First-principles data

We ran HSE06 on Au1 Lu1 S3 Sr1 (space group Cmcm, no. 63) and found that its volume per atom is 22.4 Å^3/atom.
We ran PBEsol on LuAlCO (space group R-3m) and found that its harmonic mean of the directional hole effective masses is 0.397 mₑ, its Hill-averaged shear modulus G_H is 115.9 GPa, its polycrystalline Young's modulus (Hill) is 283.6 GPa, its elastic tensor component C11 is 334.5 GPa and its elastic tensor component C12 is 76.92 GPa.
When Ge1 Si3 Sn1 (space group R3m, no. 160) is calculated with r2SCAN (remark: doubtful: the gap is so narrow that the bands may be crossed or inverted), the calculated energy gap is 0.04 eV.
We ran rev-vdW-DF2 on HfCrPt4 (space group Pmmm) (remark: not the ground state) and found that its net magnetization is 0.32 μB/atom.
When Li2 O1 (space group Pnma, no. 62) (+0.5% [010] uniaxial strain) is calculated with HISS, the calculated minimum direct band gap is 8.556 eV.
When Ba2 S3 Se1 Te2 (space group Fmm2, no. 42) is calculated with PET-OMAD-S (machine-learned potential) (remark: doubtful: the cell and its end members may not have kept one structure), the mixing enthalpy with respect to P4mm BaTeSe2 and P4mm BaTeS2 is 5.824 meV atom⁻¹.
When ZrNbSi (space group Ima2) is calculated with PBEsol (remark: without LO-TO splitting), the highest phonon wavenumber at q = 0 (without LO–TO splitting) is 387 cm-1.
When Cd4BeTe5 (space group R3m) is calculated with r2SCAN, the electron effective mass m* is 0.12 mₑ.
We ran DD-PBE0 on brownmillerite-type Sr2In2O5 (+1.2% biaxial strain parallel to (100)) and found that its calculated minimum direct band gap is 3.107 eV.
We ran r2SCAN-L on Ge1 Si9 Sn2 (space group P3m1, no. 156) (-1.2% [0001] uniaxial strain) and found that its DOS within ~0.4 eV of E_F is 0.100 states/eV per atom, its strain energy E_s is 2.009 meV atom⁻¹ and its stress along the uniaxial loading direction (positive for tension) is -2.071 GPa.
We ran PBEsol on Bi1 C2 Lu4 Sn1 (space group P-6m2, no. 187) and found that its volume per atom is 20.1 Å^3/atom.
When Al1 B2 (space group P6/mmm, no. 191) is calculated with HSE06, the heat of formation is -0.05 eV atom⁻¹. Measurements on Al1 B2 (P6/mmm) find a formation enthalpy of -16 kcal/mol (298 K).